Computed values

At the PBEsol level, K3VBi2O9 (space group P4/mmm) shows a magnetic moment per atom of 0.03 μ_B/atom.

At the HSE06 level, Fe3TlTe3 (space group P63/m) (+1% uniaxial strain along [0001]) shows a magnetic moment per atom of 1.10 μ_B/atom.

At the PBEsol level, O₈Ti₃W (space group C2/m, No. 12) (+2% biaxial strain in (001), no Poisson relaxation) (remark: doubtful: the run may have ended in a false, metastable or unconverged electronic or spin state) shows a magnetic moment per atom of 0.07 μ_B/atom.

According to revPBE, SbSe₄V (space group P3m1, No. 156) has a magnetic moment per atom of 0.18 μ_B/atom.

Experimentally, YCo5 (P6/mmm) has a saturation moment per atom of 1.39 μB (CaCu5 type, 4.2 K). At the PBE level, YCo5 (space group P6/mmm) shows a magnetic moment per atom of 1.16 μ_B/atom.

At the PW91 level, AlCo₃Cu₄ (space group P3m1, No. 156) shows a magnetic moment per atom of 0.60 μ_B/atom.

According to TPSS, L10 GaMn (space group P4/mmm, No. 123) (ferromagnetic configuration) has a magnetic moment per atom of 1.23 μ_B/atom.

At the SCAN level, Mn2FeCo (space group P4/mmm) (-2% uniaxial strain along [001]) shows a magnetic moment per atom of 1.79 μ_B/atom.